Calculated properties

hybrid DFT (HSE06) predicts that Bi$_{\mathrm{In}}$ in zincblende InP in F$\bar{4}$3m (in its lowest form at each charge) has a V$_{rel}$ (q = +1, E$_{F}$ = VBM) of 13.0 Å^3, a defect relaxation volume in charge state +1 at E$_{F}$ = E$_{CBM}$ of 27.2 Å^3, a strain derivative of the defect formation energy, dE_f/dε, for biaxial tension in the (001) plane, q = +1, E$_{F}$ at the VBM of -52 meV/% and a formation energy strain slope, uniaxial tension ∥ [110], q = +1, E$_{F}$ − E$_{VBM}$ = 0 of -26 meV/%. G0W0@ωB97X-D3(BJ)//ωB97X-D3(BJ) gives gaseous SiCl3(OCH2CF3) (name: trichloro(2,2,2-trifluoroethoxy)silane) an ionisation energy of occupied level 1, counted from the highest, degenerate levels grouped of 12.2 eV, an ionisation energy of occupied level 2, counted from the highest, degenerate levels grouped of 12.3 eV, an ionisation energy of occupied level 3, counted from the highest, degenerate levels grouped of 12.5 eV, an ionisation energy of occupied level 4, counted from the highest, degenerate levels grouped of 12.9 eV, an ionisation energy of occupied level 5, counted from the highest, degenerate levels grouped of 13.0 eV and an ionisation energy of occupied level 6, counted from the highest, degenerate levels grouped of 13.3 eV. DFT (r2SCAN) gives F$_{\mathrm{P}}$ in zincblende GaP a nearest-neighbor F-Ga distance (charge state -2) of 1.91 Å and a distance of the F atom from the lattice site, charge -2 of 1.32 Å. PBEsol on HSE06 geometries gives the Ti$_{\mathrm{In}}$-Zn$_{\mathrm{In}}$ complex in bixbyite In$_{2}$O$_{3}$ (charge +1, spin 1/2, on the In site with 6 O at a mean 2.19 Å and the In site with 6 O at a mean 2.19 Å, about C1 symmetry, nucleus: In with 6 O at 2.15 to 2.26 Å, 2.26 Å from the atom with the most spin) (remark: a lower, rearranged state exists) an e²Qq/h of ¹¹⁵In of 156 MHz and a local spin population from Voronoi analysis of -0.004 electrons. binary-encounter-Bethe (BEB) theory on G0W0 levels//ωB97X-D3(BJ) gives gaseous SiHClI (name: chloroiodosilyl radical) (remark: not checked against measurements) a rate coefficient for ionization by electron impact (Maxwell–Boltzmann distribution, k_BT_e = 2 eV) of 5.3e-16 m³/s, a rate coefficient for ionization by electron impact (Maxwell–Boltzmann distribution, k_BT_e = 3 eV) of 4e-15 m³/s, a rate coefficient for ionization by electron impact (Maxwell–Boltzmann distribution, k_BT_e = 5 eV) of 2.3e-14 m³/s and a rate coefficient for ionization by electron impact (Maxwell–Boltzmann distribution, k_BT_e = 10 eV) of 1.1e-13 m³/s. hybrid DFT (HSE06) predicts that the B$_{\mathrm{C}}$-Sn$_{\mathrm{C}}$ complex in cubic diamond (C) (in its lowest form at each charge) has a relaxation volume in charge state 0 of 17.3 Å^3, a rate of change of formation energy with (001) in-plane biaxial tensile strain at charge 0 of -893 meV/%, a strain sensitivity of the defect formation energy under [110] uniaxial tensile stress, signed minimum over orientations (q = 0) of -487 meV/% and a maximum ∂E$_{form}$/∂ε over orientations, uniaxial tension along [110] with lateral relaxation, charge state 0 of -397 meV/%. r²SCAN with a full core hole gives an O atom (of a hydroxyl; neighbours Zn at 1.89 Å (which has 4 O), Zn at 2.04 Å (5 O), In at 2.30 Å (6 O); H at 0.970 Å; 0.97 Å from the defect) at interstitial H (charge +1; as a hydroxyl; nearest metals Zn at 2.3 Å, Zn at 2.4 Å, Ga at 2.5 Å, In at 2.9 Å and In at 2.9 Å) in In-Ga-Zn oxide (amorphous, 2:1:3 metal atomic ratio) (1 eV broadening, energy scale calibrated to ZnO's measured peak) (remark: not checked against measurements; a learned potential made the glass) an O K-edge σ$_{abs}$ at peak 1 of 3 of 1.42 Mb, an O K-edge XANES peak height (absolute cross section, 2nd of 3 peaks) of 0.88 Mb and an oxygen K-edge X-ray absorption cross section at peak 3 of 3 of 0.67 Mb. rev-vdW-DF2 predicts that a single V adatom on bare GaN(10-10) (remark: the same calculation in r2SCAN+rVV10 missed its lab check on metal adatoms; the adatom is metastable, as it's lower once it enters or rearranges the surface; functionals disagree on its spin) has an adatom adsorption energy, E$_{ads}$ = E(slab+atom) − E(slab) − E(atom) of -3.893 eV. DFT-LDA predicts that a bilayer of WSSe (Se-W-S from the bottom) on WSSe (S-W-Se from the bottom) sliding from AbA BcB to AbA CaC stacking (under a vertical pressure of 4 GPa, sites lettered from the bottom, anions in capitals) (remark: not checked against measurements) has a 2D stiffness coefficient C11 of a single layer of 145.8 N/m and a 2D stiffness coefficient C12 of a single layer of 27.4 N/m. r²SCAN+rVV10 predicts that WS$_{2}$ in P6$_{3}$/mmc (2H polytype, in tension along [0001], other stresses relaxed) has a transverse strain along [2$\bar{1}$$\bar{1}$0] at 12.5% tensile strain of -0.1 %. PBE0-D3(BJ)/SMD//B3LYP-D4 gives the aqueous cleavage of the Si-O bond of SiF-O at a corner of the cube Si8O12, whose other corners bear H (a cluster model of SiO2) by H3PO4 (3 further explicit waters, etchant at 1 mol/L, associative path) (remark: this method missed its lab check) a free energy of activation ΔG$_{act}$ (25 °C, max. rise from reactants or any prior minimum) of 67.1 kJ/mol and a common logarithm of the transition-state theory (TST) rate per bond per second in 1 molar etchant at 25 °C of 1.0. transition-state theory on RPBE//r²SCAN+rVV10 gives the etch step (*Ge)2(*GeH)Si(OH) + HBr(g) → (*Ge)(*GeH)SiBr(OH) + *GeH (HBr breaking the Si-Ge back bond) on Si0.5Ge0.5(100), with OH on each dimer's Si and H on its Ge, on alternate sides of the row (at the Si that starts bonded to O at 1.66, Ge at 2.39, Ge at 2.39 and Ge at 2.46 Å, whose 2.39 Å bond breaks, 1.22 nm² cell) (remark: r2SCAN+rVV10 missed its lab check on barriers; one random arrangement of the alloy) a log10 of the forward rate per vacant site (s⁻¹) from the gas at a reactant partial pressure of 1 Torr and 25 °C of -14.6, a log10 of the forward rate per vacant site (s⁻¹) from the gas at a reactant partial pressure of 1 Torr and 250 °C of -7.5 and a log10 of the forward rate per vacant site (s⁻¹) from the gas at a reactant partial pressure of 1 Torr and 600 °C of -3.6. RPBE on rescaled rev-vdW-DF2 geometries predicts that subsurface P_i beneath Si/Ti-terminated TiSi(210) (axes b < c < a, 1.0 P atoms/nm², most stable site up to 2.15 Å deep) (remark: the same calculation in rev-vdW-DF2 missed its lab check on pure metals; metastable, as a structure with a displaced host atom lies over 1 eV lower) has a ΔE$_{abs}$ for PH$_{3}$(g) → P(abs) + 3/2 H$_{2}$(g) (negative if exothermic) of 2.05 eV and an E − E(P on surface) of 2.74 eV. harmonic transition-state theory on rev-vdW-DF2 predicts that the reaction Al(CH3)3* → Al(CH3)2* + CH3* on Ru(10-15) precovered with 7.4 CH3 per nm² (1.35 nm² cell) (remark: this method missed its lab check on clean surfaces' barriers; the layer rearranges into a higher form than its reference, and a lower one may exist; any barrier to entering the layer is left out; may be too fast, as any rise to the separated fragments isn't counted) has a log10 of the reactive sticking coefficient at 300 °C, neglecting site blocking by the layer of -0.2. harmonic transition-state theory on RPBE//rev-vdW-DF2 gives the surface reaction CH$_{3}$OH(ads) → CH$_{3}$(ads) + OH(ads) on CO-covered Mo(110) (12.5 CO per nm²) (1.12 nm² cell) (remark: the reactant is unbound in this method, so this means little) a log10 k$_{fwd}$ (s⁻¹) at 200 °C of -2.4, a log10 k$_{fwd}$ (s⁻¹) at 300 °C of 0.3 and a log10 k$_{fwd}$ (s⁻¹) at 400 °C of 2.2. DFT (PBEsol) predicts that SrF2 in Fm-3m (fluorite-type structure, in tension along [111], other stresses relaxed) (remark: the same calculation in r2SCAN missed its lab check) has an ideal tensile strength σ$_{ideal}$ at the first Cauchy stress maximum of 6.40 GPa. hybrid DFT (HSE06) gives interstitial O near the interface of SiO2 on 4H-SiC(11-20) (0.6 Å into the amorphous SiO2 from interface 1, bonded to 2 Si at charge +2, bonded to 2 Si at charge -2) (remark: one site in one model; its rebonding leaves an atom further out short of a bond; the defect moves or rebonds away from this site; not converged with the cell's size; its depth differs with its charge; this method missed its lab check) a (0/-2) charge transition level above the VBM of 4H-SiC of 2.46 eV, a 0/-2 transition level below the CBM of 4H-SiC of 0.67 eV, a (0/-2) charge transition level above the VBM of amorphous SiO$_{2}$ of 4.86 eV and a trap level (0/-2) below E$_{C}$ of a-SiO$_{2}$ of 2.61 eV. PBE0-D3(BJ) on r²SCAN+rVV10 geometries predicts that the reaction B-O + H2 → B-H + H-O of one molecule with one B-O bond in BSG dielectric containing four boron atoms per 15 silicon atoms (represented by Si$_{30}$B$_{8}$O$_{72}$) (at one 1.38 Å bond picked for a low product, with the attacked B bonded to 3 O, and the leaving O to 2 B at an angle of 130° to the bond) (remark: the glass is a bond-switching model) has a calculated HOMO–LUMO gap at Γ of the initial molecule-free cell of 8.28 eV, a calculated band gap E$_{g}$ of the simulation cell (Γ point, pre-reactive complex) of 8.35 eV, a calculated E$_{LUMO}$ − E$_{HOMO}$ at Γ for the TS cell of 7.98 eV and a calculated supercell band gap at Γ in the product state of 8.12 eV. optB86b-vdW on r²SCAN geometries predicts that Ca$_{\mathrm{Nb}}$ in NbC in Fm$\bar{3}$m (rich limits set by the pure elements or spontaneous vacancies, ignoring other compounds) (remark: not checked against measurements) has a defect formation energy of dissolved Ca, Nb-rich chemical potentials, bulk Ca reference of 0.80 eV and a defect formation energy of dissolved Ca, C-rich chemical potentials, bulk Ca reference of 0.68 eV. ωB97M-V//ωB97X-D3(BJ) predicts that the gas-phase abstraction Rh(MeCp)(chd) + H → Rh(cyclo[CH2CHCHCHCHCH])(MeCp) + H2 (chd: 1,3-cyclohexadiene) (remark: this method missed its lab check on transition metals' reaction enthalpies) has an enthalpy of reaction at 298 K of -92.9 kJ/mol, a Δ$_{r}$G(100 °C, 1 bar) of -104.3 kJ/mol, a Δ$_{r}$G(200 °C, 1 bar) of -107.4 kJ/mol, a Δ$_{r}$G(300 °C, 1 bar) of -110.6 kJ/mol and a Δ$_{r}$G(400 °C, 1 bar) of -113.8 kJ/mol. rev-vdW-DF2 gives Rh(100) with one Rh atom 1.8 Å below the surface replaced by Ir a Δz of Ir from the topmost clean-surface atoms (positive outward) of -1.81 Å, an off-center displacement of Ir of 0.02 Å, a minimum Ir–Rh interatomic distance of 2.64 Å, a Bader charge on Ir of -0.06 e and a greatest distance moved by a host atom of 0.01 Å. DFT (r2SCAN) predicts that a free-standing [100] NW (diameter 0.47 nm) of OsSi in Pm$\bar{3}$m (4 atoms per repeat, as Os2Si2) has a proportion of bulk bonds up to 3.05 Å long missing from the unrelaxed as-cut structure of 50 % and a fraction of atoms with CN < CN_bulk in the ideal bulk-truncated structure of 100 %. PBEsol on rescaled r²SCAN geometries predicts that a free-standing 0.21 nm thick (100) film of W2N in I41/amd (1 atomic layer) has a g(E$_{F}$), electronic density of states per atom at the Fermi level of 1.20 states/(eV atom). DFT (r2SCAN) gives B$_{\mathrm{i}}$ in alpha-quartz SiO$_{2}$ (net spin 0 μB at charge +1 and 1 μB at charge 0, in a metastable form at charge 0) (remark: one charge is never the lowest (negative U)) a ΔQ in the one-dimensional configuration coordinate diagram (+1/0) of 5.15 amu^½ Å and a maximum displacement of any atom between the q = +1 and q = 0 geometries of 0.41 Å.